With r2SCAN+D3(BJ), we obtain for strontium dithionate (space group R3, #146) (remark: doubtful: two programs disagree under rVV10) a mean electron effective mass of 0.92 electron masses. With r²SCAN, we obtain for Ca₃STe₂ (space group P6₃/mmc, #194) a mean electron effective mass of 0.47 electron masses.